Calculated properties

crystal  case  functional  remark  result
F dopant at the O site of amorphous Ga-Zn-O with cation ratio Ga:Zn = 1:5  Q = +1, fluoride ion, CN = 2, F–Ga/F–Zn distances 1.86/2.08 Å  DFT-r2SCAN  a learned potential made the glass  highest harmonic vibrational frequency of the defect atoms (host fixed) 466 cm⁻¹; Bader charge on that F atom -0.79 e
interstitial chlorine in amorphous indium gallium zinc oxide (In:Ga:Zn = 3:1:1)  charge -1, as a chloride ion, with Cl bonded to In at 2.60 Å, In at 2.76 Å, In at 2.80 Å, In at 2.91 Å  DFT-r2SCAN  a learned potential made the glass  highest harmonic vibrational frequency of the defect atoms (host fixed) 267 cm⁻¹; Bader charge on that Cl atom -0.69 e
interstitial oxygen in amorphous indium gallium zinc oxide (In:Ga:Zn = 1:3:2)  charge -2, as an oxide ion, with O bonded to Ga at 1.90 Å, Zn at 2.03 Å, Ga at 2.05 Å, Ga at 2.09 Å  DFT-r2SCAN  a learned potential made the glass  highest harmonic vibrational frequency of the defect atoms (host fixed) 598 cm⁻¹; Bader charge on that O atom -1.33 e
chlorine interstitial defect in a-Ga-Zn-O, Ga/Zn = 5/1  charge -1, as a chloride ion, with Cl bonded to Zn at 2.26 Å, Ga at 2.49 Å, Zn at 2.76 Å  DFT-r2SCAN  a learned potential made the glass  highest harmonic vibrational frequency of the defect atoms (host fixed) 286 cm⁻¹; Bader charge on that Cl atom -0.65 e
N on O's site in amorphous In-Zn oxide (In:Zn = 1:2)  charge -1, as a nitride ion, with N bonded to Zn at 1.94 Å, Zn at 1.97 Å, In at 2.07 Å, In at 2.08 Å  DFT-r2SCAN  a learned potential made the glass  highest harmonic vibrational frequency of the defect atoms (host fixed) 650 cm⁻¹; Bader charge on that N atom -1.49 e
interstitial chlorine in amorphous indium gallium zinc oxide (In:Ga:Zn = 2:1:2)  charge -1, as a chloride ion, with Cl bonded to Zn at 2.62 Å, In at 2.62 Å, Zn at 2.83 Å, Zn at 2.83 Å  DFT-r2SCAN  a learned potential made the glass  highest harmonic vibrational frequency of the defect atoms (host fixed) 270 cm⁻¹; Bader charge on that Cl atom -0.69 e
Cl on O's site in amorphous In-Ga-Zn oxide (In:Ga:Zn = 3:2:1)  charge +1, as a chloride ion, with Cl bonded to Ga at 2.34 Å, In at 2.60 Å, Ga at 2.60 Å, In at 2.70 Å  DFT-r2SCAN  a learned potential made the glass  highest harmonic vibrational frequency of the defect atoms (host fixed) 289 cm⁻¹; Bader charge on that Cl atom -0.66 e
N on O's site in amorphous InGaZnO4 of low density (5.24 g/cm³)  charge -1, as a nitride ion, with N bonded to Ga at 1.85 Å, Ga at 1.87 Å, Zn at 1.91 Å, Zn at 2.10 Å  DFT-r2SCAN  a learned potential made the glass  highest harmonic vibrational frequency of the defect atoms (host fixed) 738 cm⁻¹; Bader charge on that N atom -1.58 e
single Cl-for-O substitution in an amorphous oxide with cation composition In:Ga:Zn = 2:3:1  charge +1, as a chloride ion, with Cl bonded to Ga at 2.34 Å, Ga at 2.63 Å, In at 2.64 Å  DFT-r2SCAN  a learned potential made the glass  highest harmonic vibrational frequency of the defect atoms (host fixed) 282 cm⁻¹; Bader charge on that Cl atom -0.64 e
F on O's site in amorphous Ga-Zn oxide (Ga:Zn = 1:2)  charge -1, as a fluoride ion, with two electrons trapped near it, with F bonded to Ga at 2.04 Å, Zn at 2.06 Å, Zn at 2.15 Å  DFT-r2SCAN  a learned potential made the glass  highest harmonic vibrational frequency of the defect atoms (host fixed) 386 cm⁻¹; Bader charge on that F atom -0.80 e
one added water molecule (whole or as two hydroxyls) in amorphous In-Ga oxide (In:Ga = 3:1)  charge 0, as two hydroxyls, with O bonded to In at 2.15 Å, In at 2.24 Å, In at 2.39 Å, and O bonded to In at 2.24 Å, In at 2.27 Å  DFT-r2SCAN  a learned potential made the glass  highest harmonic vibrational frequency of the defect atoms (host fixed) 3696 cm⁻¹; average Bader charge of those O atoms -1.29 e
interstitial chlorine in amorphous indium gallium zinc oxide (In:Ga:Zn = 5:1:6)  charge -1, as a chloride ion, with Cl bonded to Zn at 2.33 Å, Zn at 2.47 Å, Zn at 2.65 Å  DFT-r2SCAN  a learned potential made the glass  highest harmonic vibrational frequency of the defect atoms (host fixed) 288 cm⁻¹; Bader charge on that Cl atom -0.69 e
one added water molecule (whole or as two hydroxyls) in amorphous In-Ga oxide (In:Ga = 2:1)  charge 0, as two hydroxyls, with O bonded to Ga at 2.00 Å, In at 2.18 Å, In at 2.24 Å, and O bonded to In at 2.27 Å, In at 2.27 Å, In at 2.39 Å  DFT-r2SCAN  a learned potential made the glass  highest harmonic vibrational frequency of the defect atoms (host fixed) 3669 cm⁻¹; average Bader charge of those O atoms -1.27 e
one extra H2O molecule (intact or dissociated into two OH groups) in amorphous In-Ga-Zn-O (In:Ga:Zn = 1:1:4)  charge 0, as two hydroxyls, with O bonded to Zn at 2.11 Å, In at 2.26 Å, and O bonded to Zn at 1.97 Å, Zn at 2.08 Å, Zn at 2.18 Å  DFT-r2SCAN  a learned potential made the glass  highest harmonic vibrational frequency of the defect atoms (host fixed) 3577 cm⁻¹; average Bader charge of those O atoms -1.29 e
F on O's site in amorphous Ga2O3  charge -1, as a fluoride ion, with two electrons trapped near it, with F bonded to Ga at 2.02 Å, Ga at 2.29 Å  DFT-r2SCAN  a learned potential made the glass; the ion has left its site, so it's more like an interstitial near a neutral vacancy  highest harmonic vibrational frequency of the defect atoms (host fixed) 395 cm⁻¹; Bader charge on that F atom -0.82 e
Cl dopant at the O site of amorphous In-Zn-O with cation ratio In:Zn = 1:5  charge -1, as a chloride ion, with two electrons trapped near it, with Cl bonded to Zn at 2.35 Å, Zn at 2.43 Å, Zn at 2.50 Å  DFT-r2SCAN  a learned potential made the glass; in a larger cell the conduction band may take its electrons  highest harmonic vibrational frequency of the defect atoms (host fixed) 242 cm⁻¹; Bader charge on that Cl atom -0.65 e
a-In₂O₃:F_i  fluorine incorporated as fluoride, binding three indium atoms at 2.29, 2.31 and 2.35 Å, defect charge -1  DFT-r2SCAN  a learned potential made the glass  highest harmonic vibrational frequency of the defect atoms (host fixed) 290 cm⁻¹; Bader charge on that F atom -0.81 e
single N-for-O substitution in an amorphous oxide with cation composition In:Ga:Zn = 1:2:1  charge -1, as a nitride ion, with N bonded to Ga at 1.89 Å, Ga at 1.89 Å, Zn at 1.96 Å, In at 2.10 Å  DFT-r2SCAN  a learned potential made the glass  highest harmonic vibrational frequency of the defect atoms (host fixed) 685 cm⁻¹; Bader charge on that N atom -1.61 e
interstitial fluorine in amorphous indium gallium zinc oxide (In:Ga:Zn = 2:1:1)  q = -1, fluoride, d(F–Zn) = 1.96 Å, 2.03 Å  DFT-r2SCAN  a learned potential made the glass  highest harmonic vibrational frequency of the defect atoms (host fixed) 357 cm⁻¹; Bader charge on that F atom -0.78 e
N dopant at the O site of amorphous Ga-Zn-O with cation ratio Ga:Zn = 1:1  charge -1, as a nitride ion, with N bonded to Ga at 1.89 Å, Zn at 1.93 Å, Ga at 1.95 Å, Zn at 2.02 Å  DFT-r2SCAN  a learned potential made the glass  highest harmonic vibrational frequency of the defect atoms (host fixed) 684 cm⁻¹; Bader charge on that N atom -1.61 e
fluorine interstitial defect in a-In-Ga-O, In/Ga = 1/1  Q = -1, fluoride ion, CN = 2, F–Ga/F–In distances 1.99/2.11 Å  DFT-r2SCAN  a learned potential made the glass  highest harmonic vibrational frequency of the defect atoms (host fixed) 408 cm⁻¹; Bader charge on that F atom -0.79 e
interstitial oxygen in amorphous indium gallium zinc oxide (In:Ga:Zn = 4:1:1)  charge -2, as an oxide ion, with O bonded to In at 2.01 Å, In at 2.03 Å, In at 2.22 Å  DFT-r2SCAN  a learned potential made the glass  highest harmonic vibrational frequency of the defect atoms (host fixed) 727 cm⁻¹; Bader charge on that O atom -1.28 e
single F-for-O substitution in an amorphous oxide with cation composition In:Ga:Zn = 1:1:2  charge -1, as a fluoride ion, with two electrons trapped near it, with F bonded to Ga at 2.00 Å, Zn at 2.07 Å, Zn at 2.16 Å  DFT-r2SCAN  a learned potential made the glass; in a larger cell the conduction band may take its electrons; the ion has left its site, so it's more like an interstitial near a neutral vacancy  highest harmonic vibrational frequency of the defect atoms (host fixed) 354 cm⁻¹; Bader charge on that F atom -0.80 e
F dopant at the O site of amorphous In-Zn-O with cation ratio In:Zn = 1:3  charge +1, as a fluoride ion, with F bonded to Zn at 2.08 Å, Zn at 2.18 Å, Zn at 2.20 Å, Zn at 2.36 Å  DFT-r2SCAN  a learned potential made the glass  highest harmonic vibrational frequency of the defect atoms (host fixed) 292 cm⁻¹; Bader charge on that F atom -0.80 e